First-principles data

α-cristobalite SiO2(101) with 4.9 single silanols per nm², reaction O-H* + SiPh(OMe)3 → O-SiPh(OMe)2* + MeOH (first ligand exchange), 1.63 nm² cell / ωB97M-V//r2SCAN+rVV10 (remark: not checked against measurements) / adsorption energy of the reactant before it reacts (negative values mean binding) -1.21 eV / E(separated products) − E(separated reactants) -0.68 eV / energy of the separated products relative to the separated reactants, at the best site found -0.94 eV / reaction energy ΔE, separated reactants → adsorbed products (before desorption) -1.08 eV / product desorption energy 0.40 eV
H-terminated Si(111) (one H per surface Si atom), etch step (*Si)SiH(OH)2 + HCl(g) → *SiH + SiHCl(OH)2(g) (HCl breaking the last Si-Si back bond), supercell cross-section 1.15 nm² / RPBE//r2SCAN+rVV10 (remark: not checked against measurements) / ΔE_ads prior to reaction (< 0 when bound) -0.05 eV / net energy change from isolated reactants to isolated products -1.08 eV / energy of the adsorbed products relative to the separated reactants -1.00 eV / desorption energy of the gas-phase product -0.08 eV